First-principles data

vdW-DF2 run on Ga4NP2Sb (P3m1) (remark: doubtful: it includes the strain energy of another functional's geometry) finished: E_f = -0.03 eV/atom
vdW-DF2 run on Y4ZrCu (P4/mmm) finished: E_f = -0.07 eV/atom
PET-MAD-S 1.6 (machine-learned potential) run on InGa3P3Sb (P3m1) finished: E_f = -0.34 eV/atom
PBEsol run on MgZn2S2Se (P3m1) finished: E_f = -0.95 eV/atom
rSCAN run on Mg2TeO5 (Cmcm) (remark: doubtful: it includes the strain energy of another functional's geometry) finished: E_f = -2.17 eV/atom
HSE06 run on TaFeIr2 (I-4m2) (remark: not the ground state) finished: E_f = -0.50 eV/atom
PET-MAD-S 1.6 (machine-learned potential) run on TiMoCN (I-4m2) finished: E_f = -0.83 eV/atom
LDA run on Ga4P3Sb (R3m) (remark: doubtful: it includes the strain energy of another functional's geometry) finished: E_f = -0.27 eV/atom
PBEsol run on PtPdAgAl (P4mm) finished: E_f = -0.63 eV/atom
LDA run on stannite-type Cu2ZnSiSe4 finished: E_f = -0.39 eV/atom
LDA run on ScNiAl (P63/mmc) (remark: doubtful: it includes the strain energy of another functional's geometry) finished: E_f = -0.56 eV/atom
PBEsol run on Ga2B2N3Sb (R3m) finished: E_f = -0.06 eV/atom
WC run on ZnIn2Se4 (Fd-3m) (remark: doubtful: it includes the strain energy of another functional's geometry) finished: E_f = -0.53 eV/atom
PBEsol run on Sr4Zn (Pm-3m) finished: E_f = 0.02 eV/atom
OFR2 run on Y2Pt2Zn (Immm) (remark: doubtful: it includes the strain energy of another functional's geometry) finished: E_f = -1.06 eV/atom
rev-vdW-DF2 run on TaRu2Ag (I-4m2) (remark: doubtful: it includes the strain energy of another functional's geometry) finished: E_f = 0.16 eV/atom
r2SCAN run on ZrPtRuZn (F-43m) finished: E_f = -0.71 eV/atom
PBEsol run on Rb2Zn2OS2 (C2/m) finished: E_f = -1.18 eV/atom
LAK run on Ba2CN2BrI (Cm) finished: E_f = -1.66 eV/atom
revTPSS run on Y3ScS4 (Pm-3m) finished: E_f = -2.09 eV/atom
AM05 run on Hf2V3Co (R-3m) (remark: doubtful: it includes the strain energy of another functional's geometry) finished: E_f = -0.19 eV/atom
PET-MAD-S 1.6 (machine-learned potential) run on In5GaP4Sb2 (P3m1) finished: E_f = -0.27 eV/atom
r2SCAN run on Pt4GeSi (P4/mmm) finished: E_f = -0.60 eV/atom
LDA run on Al2Se5 (C2/m) finished: E_f = -0.60 eV/atom